Computed values

Compound, Symmetry, Theory, "Near-Fermi-level density of states (DOS, window half-width ≈ 0.4 eV) [states/eV per atom]"
Bi5Se8, F-43m, WC, 0.437